Calculated properties

[r²SCAN] amorphous In-Ga-Zn oxide (In:Ga:Zn = 4:1:1), Ga atom (bonded to 4 O; 2.53 Å from the defect) at an O vacancy holding two H (charge +2; as one H on metal and a hydroxyl; the missing O was bonded to 3 In and 1 Ga; nearest metals In at 2.2 Å, In at 2.2 Å, In at 2.3 Å, Ga at 2.4 Å and In at 3.1 Å) (remark: such values missed their lab check; a learned potential made the glass): ⁷¹Ga QCC (C_Q) = 18.3 MHz, EFG asymmetry parameter η = 0.34
[r²SCAN] 4H-SiC (space group P63mc), Ge on Si's site next to interstitial H, 4H polytype, charge +1, Cs symmetry, local vibrational mode: the highest of 2, mainly a stretch of C-H: mode kinetic energy fraction on the defect H = 0.92, fraction of the mode's kinetic energy on a C atom 1.11 Å from the defect's H atom = 0.08, angle between the c axis and the displacement of the defect H atom = 59 degrees
[r²SCAN] amorphous InGaZnO4 (cooled at 3 K/ps), O atom (bonded to 1 Ga and 2 Zn; 3.02 Å from the defect) at an O vacancy holding one H (charge +1; as H on metal; the missing O was bonded to 3 Ga; nearest metals Ga at 1.6 Å, Ga at 2.1 Å, Ga at 2.7 Å, Ga at 2.8 Å and In at 3.3 Å) (remark: not checked against measurements; a learned potential made the glass; includes a lasting rearrangement of the glass; without the cell's charged background, about 0.2 eV higher per unit of positive charge; with the core hole its sign may differ): O 1s binding energy shift in the initial-state approximation, relative to the O mean in the pristine film = -0.17 eV, initial-state chemical shift of the O 1s XPS binding energy from the same atom's defect-free value = 0.10 eV
[r2SCAN+rVV10] a-SiO2 (4.1 OH/nm²), reaction tBuCOOH → O2CtBu* + H* (by O-H scission, opening one of the surface's Si-O bonds; tBuCOOH = pivalic acid), 1.45 nm² of surface per supercell (remark: not checked against measurements; one patch of a glass that a learned potential made; the slab has a lower form): annealed-surface reaction energy, separated reactants to adsorbed products = -0.81 eV